Calculated properties

Within HSE06 with independent particles, MgZn2Te3 (No. 36) (wavelength: 248) is found to have an optical absorption coefficient at 248 nm (HSE06 bands) of 99.83 per μm and an ε∞ (HSE06-IPA) of 6.22.
SrAg2 (No. 74) was studied in r2SCAN, where its magnetic moment per atom equals 0.00 μB/atom.